Simulation summary

[MACE-MPA-0 (machine-learned potential)] rock-salt GaAs (space group Fm-3m): bulk modulus K = 74 GPa; vs measured: GaAs (F-43m): bulk modulus 74.8 GPa (single crystal, 300 K, from single-crystal elastic constants)
[GFN1-xTB (tight binding)] BAs (space group P63/mmc), at 3 GPa: bulk modulus K = 98 GPa; vs measured: BAs (cubic, F-43m) at ambient pressure: bulk modulus 148 GPa
[PET-OMat-S (machine-learned potential)] orthorhombic Ga₃PAs₂ (space group Imm2): bulk modulus K = 64 GPa
[EAM (force field)] Cu: bulk modulus K = 138 GPa; vs measured: bulk modulus 137 GPa (fcc)